According to PBE, AlP [Imm2] ((110) biaxial strain, ε∥ = +0.8%) has a lattice parameter a of 3.875 Å, a cell parameter along the b axis of 3.924 Å and a c of 5.550 Å.